Calculated properties

With HSE06, we obtain for Sn5O8 (No. 14) a theoretical Eg (direct) of 1.70 eV.
Calculations on Mg3TeO6 (No. 206) with HSE06 yield a theoretical Eg (direct) of 4.19 eV.
With HSE06, we obtain for AlBO3 (No. 15) a theoretical Eg (direct) of 8.90 eV.
With HSE06, we obtain for Na3VO4 (No. 31) a theoretical Eg (direct) of 5.82 eV.
Calculations on Ag4O2N2S (No. 7) (without spin polarization) with r2SCANh yield a theoretical Eg (direct) of 1.68 eV and a ρ_calc of 6.44 g/cm^3.
Calculations on PbSiC2 (No. 122) with HSE06 yield a theoretical Eg (direct) of 2.21 eV.
With HSE06, we obtain for sinhalite (MgAlBO4) a theoretical Eg (direct) of 8.38 eV.
With r²SCAN, we obtain for Y4N3F3 (No. 155) (without spin polarization) a theoretical Eg (direct) of 2.59 eV.